Q: What does r2SCAN give for the (211) surface of Sr2CuN2 (I4/mmm)?
A: The work function is 2.4 eV.

Q: What does r2SCAN give for the (103) surface of UWC2 (Pnma)?
A: The work function is 3.8 eV.

Task: estimate the r2SCAN result for orthorhombic Ti2VN2 (Immm).
Answer: net moment 0.0 μB/atom

Task: estimate the r2SCAN+rVV10 result for orthorhombic HgCTe (Cmcm) (non-spin-polarized).
Answer: energy of formation 1.1 eV/atom